compound & symmetry & method & ħω_p [eV] & square root of the mean-square Fermi velocity [×10⁵ m/s] & ρλ [×10⁻¹⁶ Ω m²] & minimum plasma frequency [eV] & maximum plasma frequency [eV] & ρ$_{0λ}$ along the best axis [×10⁻¹⁶ Ω m²] \\
\hline
Au$_{4}$GeBi$_{5}$ & C2/m & r2SCAN+rVV10 & 5.43 & 8.14 & 14.4 & 4.53 & 6.12 & 11.6 \\
MgPdPt$_{4}$As & P4/mmm & r2SCAN & 4.53 & 6.32 & 16.7 & 4.34 & 4.62 & 16.1 \\
Cu$_{8}$Ge$_{2}$As & Immm & r2SCAN & 5.80 & 8.11 & 12.4 & 5.03 & 6.35 & 10.5 \\
Pt2Sn3 & P63/mmc & r2SCAN & 5.68 & 9.46 & 14.9 & 4.17 & 6.30 & 12.0 \\
Ti$_{2}$Cr$_{4}$C$_{3}$As$_{3}$ & C2/c & r2SCAN & 1.72 & 2.11 & 37.5 & 1.29 & 2.35 & 21.7 \\
La2Pd5Ga & I4mm & r2SCAN & 2.85 & 4.94 & 31.8 & 2.36 & 3.63 & 20.9 \\
La$_{3}$Rh$_{4}$Ga$_{4}$ & C2/m & r2SCAN & 2.92 & 3.24 & 20.7 & 2.85 & 2.96 & 17.7 \\
BaAu8Zn4 & I4/mmm & r2SCAN & 5.28 & 8.57 & 15.8 & 4.81 & 5.50 & 14.7 \\